Simulation summary

compound & space group & system & method & remark & specific surface energy [J/m2] & measured \\
\hline
PdBiSb & P-1 & (001) surface, 19.0 Å film & WC & doubtful: it includes the strain energy of another functional's geometry & 0.5 & - \\
theta-Al2Cu & I4/mcm & (101) surface, 9.5 Å film & PET-OMAD-S (machine-learned potential) & - & 1.2 & - \\
ilmenite-type MgGeO3 & R-3 & (0001) surface, 18.3 Å film & rigid-ion Morse (force field) & - & 1.2 & - \\
quartz (silica) & P3221 & (0001) surface plane, film thickness 7.4 Å & Vashishta (force field) & - & 0.3 & SiO2 (quartz, P3121): mean surface energy = 0.78 J/m² (powder) \\
ordered Hf0.75Zr0.25N & Imm2 & (100) surface plane, film thickness 6.2 Å & DFT-LDA & - & 3.1 & - \\
ferroelectric lithium niobate & R3c & (11-20) surface plane, film thickness 7.7 Å & GGA-PBE & doubtful: it includes the strain energy of another functional's geometry & 1.0 & - \\
GaBNSb & P3m1 & (11-20) surface plane, film thickness 5.2 Å & GGA-PBEsol & - & 0.4 & - \\
Mg2SnS3 & Immm & (010) surface plane, film thickness 11.0 Å & SevenNet-l3i5 (machine-learned potential) & - & 0.1 & - \\
BaSrBi & I4/mmm & (100) surface plane, film thickness 7.6 Å & PET-MAD-S 1.6 (machine-learned potential) & - & 0.4 & - \\
Pd2GeSi & Pmn21 & (100) surface, 6.9 Å film & SevenNet-l3i5 (machine-learned potential) & - & 0.9 & - \\
FePt2Hg & P4/mmm & (110) surface, 8.1 Å film & r2SCAN meta-GGA & doubtful: it includes the strain energy of another functional's geometry & 1.5 & - \\
molybdenum monocarbide & F-43m & (110) surface plane, film thickness 8.2 Å & GGA-PBEsol & - & 2.1 & - \\